Calculated properties

Crystal; Symmetry; Method; Result
(H5O2)2(SO4); P-421c; r2SCAN+rVV10; mh (∥ ab) 26 m_e
MoO2(TeO3); No. 9; DFT (r2SCAN); "mh* (∥ a) 1.1 m_e; hole effective mass along the b axis 1.2 m_e; hole effective mass perpendicular to the ab plane 6.3 m_e"
C2H2BNF4; No. 4; r2SCAN+rVV10; "mh* at 27° from [101] 3.8 m_e; hole effective mass along the b axis 7.4 m_e; mh* at 4° from [10−1] 12 m_e"
Tl3Pm2HoSe6; No. 12; r2SCAN+rVV10; "hole effective mass perpendicular to the ab plane 0.17 m_e; mh* (∥ a) 0.41 m_e; hole effective mass along the b axis 0.41 m_e"
Rb3TaPo3Se; No. 160; r2SCAN+rVV10; "mh (∥ ab) 0.57 m_e; effective hole mass along the crystallographic c axis 1.7 m_e"
C12H12Cl2CuN8O8; C2/m; r2SCAN+rVV10; "hole effective mass along the b axis 1.2 m_e; mh* (∥ a) 2.2 m_e"
Cs2CaCdI6; No. 164; r2SCAN+rVV10; "mh (∥ ab) 1.1 m_e; effective hole mass along the crystallographic c axis 3.4 m_e"
Zr11VO24; No. 1; r2SCAN+U; mh* (4° from a) 12 m_e